DFT results

Within r2SCAN ΔSCF, a Hf-for-Al substitution next to an Y-for-Al substitution in corundum (Al2O3) (charge -1, atom: Hf with 6 O at 1.96 to 2.29 Å, part of the defect) (remark: such values missed their lab check, which had only other elements; the frozen core may make Hf's shifts 10 to 20% too large) is found to have a core-level Hf 4f binding-energy shift (relative to Hf on Al's site at charge +1) of -3.26 eV, an initial-state part of the Hf 4f shift (relative to Hf on Al's site at charge +1) of -2.69 eV and a final-state (screening) part of the Hf 4f shift (relative to Hf on Al's site at charge +1) of -0.57 eV.

A Hf atom (bonded to 5 O at 1.95 to 2.16 Å and 1 H at 2.04 Å; bonded to the added H; 0.6 Å into the amorphous HfO2 from the interface) at an O vacancy with added H (charge -1; 1.5 Å into the amorphous HfO2 from the interface) in a stack of a-HfO2/a-SiO2 stack was studied in PBEsol ΔSCF on HSE06 geometries (remark: atoms' shifts narrowly missed their lab check; one small model of the interface; the frozen core made Hf's shifts 21% too large in test molecules), where its core-level Hf 4f binding-energy shift (relative to the same atom without the defect) equals -0.19 eV, its initial-state part of the Hf 4f shift (relative to the same atom without the defect) equals -0.09 eV and its final-state (screening) part of the Hf 4f shift (relative to the same atom without the defect) equals -0.10 eV.

A C-for-O substitution next to an Y-for-Hf substitution in HfZrO4 (Pc, no. 7) (polar orthorhombic phase, Hf and Zr in alternate (001) planes, charge -1, on the O site with 2 Hf at 2.12 to 2.24 Å and 2 Zr at 2.15 to 2.26 Å, atom: Hf with 6 O at 2.04 to 2.22 Å and 1 C at 2.12 Å, 2.1 Å from the defect) was studied in HSE06 ΔSCF on r2SCAN geometries (remark: such values missed their lab check, which had only other elements; the frozen core may make Hf's shifts 10 to 20% too large), where its core-level Hf 4f binding-energy shift (relative to the perfect crystal) equals -1.03 eV.

Within HSE06 ΔSCF, a Hf atom (bonded to 5 O at 1.96 to 2.32 Å and 1 Zr at 3.63 Å; 2.1 Å from the defect's centre; 0.9 Å into the amorphous Hf0.5Zr0.5O2 from the interface) at an O vacancy (charge 0; 2.7 Å into the amorphous Hf0.5Zr0.5O2 from the interface) in a stack of amorphous Hf0.5Zr0.5O2 on amorphous SiO2 (remark: atoms' shifts narrowly missed their lab check; one small model of the interface; the frozen core made Hf's shifts 21% too large in test molecules) is found to have a core-level Hf 4f binding-energy shift (relative to the same atom without the defect) of -0.84 eV.